Formula, Space group, Case, Functional, Result
orthorhombic titanium disilicide, "Fddd, No. 70", "Br bound to the Ti vacancy, Br with 4 Ti and 10 Si neighbors, one Si leaving its site to form the antisite Si_Ti", r2SCAN, ħω_min of the three Br normal modes (frozen host) 20 meV; ħω_2 of Br in the frozen host (ω1 ≤ ω2 ≤ ω3) 22 meV; highest of the three localised-mode energies of bromine (frozen host) 23 meV
Ir, Fm-3m, "Br migration by the interstitial mechanism, at the highest saddle for diffusion in three dimensions, Br next to 6 Ir, host Ir displaced off the lattice sites", r2SCAN, "vibrational quantum of Br for the lower of two modes orthogonal to the reaction coordinate (rigid host) 38 meV; ħω of Br (stiffer of two modes perpendicular to the path, fixed host) 49 meV"
cubic rhodium, "Fm-3m, No. 225", "Br hopping between interstitial positions, highest-energy transition state of 3D migration, Br neighboring 6 Rh, host Rh off-site", r2SCAN, "vibrational quantum of Br for the lower of two modes orthogonal to the reaction coordinate (rigid host) 37 meV; ħω of Br (stiffer of two modes perpendicular to the path, fixed host) 43 meV"
hexagonal ruthenium, "P6_3/mmc, No. 194", "Br hopping between interstitial positions, highest-energy transition state of 3D migration, Br neighboring 5 Ru, host Ru off-site", r2SCAN, "vibrational quantum of Br for the lower of two modes orthogonal to the reaction coordinate (rigid host) 32 meV; ħω of Br (stiffer of two modes perpendicular to the path, fixed host) 45 meV"